DFT results

formula	space group	functional	result	experimental value
trigonal Ca<sub>3</sub>STe<sub>2</sub>	P-3m1	HSE	calculated E<sub>g</sub> (direct) 3.230 eV; directionally averaged hole effective mass (harmonic mean) 0.372 m0; shear modulus (VRH average) 29.09 GPa; modulus of elasticity (Hill average) 71.71 GPa; elastic constant C<sub>11</sub> 80.00 GPa; elastic constant C<sub>12</sub> 24.92 GPa	-
GeSe2	I-42d	HISS	calculated E<sub>g</sub> (direct) 3.206 eV	GeSe2 (P21/c): band gap 2.5 eV (crystalline)